First-principles data

PBEsol on r²SCAN geometries run on m-HfO2(010) with TiN(001) top and bottom electrodes and 7.5 additional O atoms per nm², model's 8 Ti atoms bonded to five N and two O in the electrode in a stack (remark: atoms' shifts narrowly missed their lab check; one small model of the interface) finished: mean initial-state Ti 2p binding-energy shift (relative to the mean line inside the electrode) = 0.81 eV, lowest initial-state Ti 2p binding-energy shift (relative to the mean line inside the electrode) = 0.49 eV, highest initial-state Ti 2p binding-energy shift (relative to the mean line inside the electrode) = 1.19 eV
PBEsol on r²SCAN geometries run on TiN(111)/orthorhombic Hf0.5Zr0.5O2/TiN(111) stack, model's 3 Ti atoms bonded to three N, one Hf and one O in the electrode in a stack (remark: atoms' shifts narrowly missed their lab check; one small model of the interface; the stack's own moments are left out) finished: mean initial-state Ti 2p binding-energy shift (relative to the mean line inside the electrode) = -0.52 eV, lowest initial-state Ti 2p binding-energy shift (relative to the mean line inside the electrode) = -0.70 eV, highest initial-state Ti 2p binding-energy shift (relative to the mean line inside the electrode) = -0.38 eV